Calculated properties

At the DFT-HSE06 level, Be4CdTe5 (I-4m2, no. 119) (+0.8% axial strain in the [001] direction) shows a minimum optical phonon frequency ω_min at the Γ point (imaginary modes negative) of 42.59 1/cm.
At the DFT-r2SCAN level, Mg2Y2AgAu3 (I4mm, no. 107) shows a formation energy from the elements of -0.64 eV per atom.
According to DD-RSH-CAM, YLuO2H2 (P-4m2, no. 115) has a calculated energy band gap of 5.93 eV.
According to PET-OMAD-S (machine-learned potential), RbNaTl2BrCl3 (Pm, no. 6) has a formation energy from the elements of -1.38 eV per atom.
At the DFT-PBEsol level, ZrIr2Pt (P4/mmm) shows a θ_D^el of 405.1 K.
At the SG4 level, SnGe2SiO8 (Cmmm, no. 65) shows an average volume per atom of 9.6 A^3/atom.
According to DFT-HSE06, CdAl2SeTe3 (P1, no. 1) (+3% axial strain in the [010] direction) has a calculated min. direct gap of 2.402 eV.
According to DFT-r2SCAN, V2CoC (R3m, no. 160) has a DOS within ~0.2 eV of E_F of 0.743 states/eV per atom, an average electron speed at the Fermi level of 1.950 10⁵ m/s, a near-E_F spin polarization of -16.69 % and a highest spin moment of any atom of 1.558 μB.
According to DFT-PBEsol, Rb2SBr4 (I4/mmm) has a minimum optical phonon frequency ω_min at the Γ point (imaginary modes negative) of 26.19 1/cm, a direction-averaged optical dielectric constant of 3.467 and a long-wavelength refractive index n_∞ averaged over polarisation directions of 1.862.
At the r²SCAN+SOC level, CuSbTe2 (Pnma, no. 62) (remark: doubtful: it includes the strain energy of another functional's geometry) shows a formation energy from the elements of -0.09 eV per atom.
At the DFT-PBEsol level, V3Si2 (P4/mbm, no. 127) shows a compression modulus of 200 GPa.
According to DFT-r2SCAN, VMo5Al2 (P-4m2, no. 115) has an ab-plane electron-phonon resistivity at room temperature of 27.64 micro-ohm cm, a phonon contribution to the c-axis resistivity at room temperature of 29.61 micro-ohm cm, a λ_ep of 0.254 and a mean free path of electrons at room temperature of 8.106 nm.
At the DFT-HSE06 level, Ti2SiO6 (C2, no. 5) (remark: doubtful: it includes the strain energy of another functional's geometry) shows an energy relative to the composition-weighted average of SiO2 and TiO2 in their P3221 forms of 9.727 meV atom⁻¹.
At the PBEsol+SOC level, Mo2Mn3Si (R-3m, no. 166) shows a calculated energy band gap of 0.00 eV.
At the DFT-r2SCAN level, stannite-type Cu2HgSiTe4 (ε_biax = +1% in the (110) plane) shows a minimum optical phonon frequency ω_min at the Γ point (imaginary modes negative) of 35.85 1/cm.
At the MACE-MPA-0 (machine-learned potential) level, NaHfZrN3 (C2/m, no. 12) shows an average volume per atom of 13.0 A^3/atom.
At the optB88-vdW level, Au2GeO3 (Cc) shows a formation energy from the elements of -0.63 eV per atom.
According to PET-OMat-S (machine-learned potential), WNi6Sn (P4/mmm, no. 123) has a Hill-averaged shear modulus G_H of 71.21 GPa, a polycrystalline Young's modulus (Hill) of 189.8 GPa, a C11 of 262.2 GPa, a C12 of 155.2 GPa, a C13 of 154.6 GPa and a C33 of 246.8 GPa.
At the PET-OMAD-S (machine-learned potential) level, Ba3GaO (Pm-3m) shows a Hill-averaged shear modulus G_H of 18.50 GPa, a polycrystalline Young's modulus (Hill) of 47.16 GPa, a C11 of 62.17 GPa, a C12 of 21.20 GPa, a C44 of 17.29 GPa and a Poisson's ratio from the Hill-averaged bulk and shear moduli of 0.275.
According to DD-RSH-CAM, ZrSiO4 (I-4m2, no. 119) has a calculated min. direct gap of 6.499 eV.
According to DFT-PBEsol, Ag3BiSe4 (P-43m, no. 215) (remark: without LO-TO splitting) has an ω_max(Γ) of 174 1/cm.
According to MACE-MPA-0+D3(BJ) (machine-learned potential), trigonal Se (-0.75% axial strain in the [1-100] direction) has a strain energy per atom of 0.063 meV atom⁻¹ and an axial stress under uniaxial loading (tensile positive) of -0.093 GPa.
At the DFT-PBEsol level, YInGe2O7 (C2, no. 5) shows a S-wave velocity of the polycrystalline material of 2.832 km/s and a θ_D^el of 399.2 K.
At the v2-sregTM level, AgGa3As2Se2 (P-4m2, no. 115) shows a calculated min. direct gap of 0.369 eV.
According to HSE03, SrNi (P63/mmc, no. 194) (remark: without LO-TO splitting) has an ω_max(Γ) of 237 1/cm.
At the DFT (LDA) level, LaBiAl2O6 (Imm2, no. 44) (+3% axial strain in the [100] direction) shows an average volume per atom of 10.8 A^3/atom.
At the DFT-HSE06 level, Ga2NSb (Pmc21) (+2.4% uniaxial strain along [100]) shows a calculated energy band gap of 0.00 eV.
At the DFT-PBEsol level, SrCa3Te2S2 (Cmmm, no. 65) (ε_biax = +0.75% in the (001) plane) shows a minimum optical phonon frequency ω_min at the Γ point (imaginary modes negative) of -36.13 1/cm, a direction-averaged optical dielectric constant of 5.941 and a long-wavelength refractive index n_∞ averaged over polarisation directions of 2.438.
According to r²SCAN+rVV10, Cr2AlGaS6 (Cm, no. 8) has an average volume per atom of 19.3 A^3/atom.
At the SOGGA11 level, Y6Zn4AlGa (C2/m, no. 12) shows an average volume per atom of 24.4 A^3/atom.
According to TM, GaAl4As2Sb3 (I-4m2) has an average volume per atom of 26.3 A^3/atom.
At the DD-RSH-CAM level, CaGaH5 (P21) shows a calculated min. direct gap of 4.691 eV.